Simulation summary

F diffusion along the Σ5 (310)[001] symmetric tilt grain boundary in fcc Ir / DFT-PBEsol (remark: the same calculation in r2SCAN missed its lab check) / Em(F_Ir–V_Ir) along [001]: 1.75 eV / Em(F_Ir–V_Ir) along [13̄0]: 1.70 eV / interstitial F migration energy along [001]: 2.31 eV / interstitial F migration energy along [13̄0]: 1.39 eV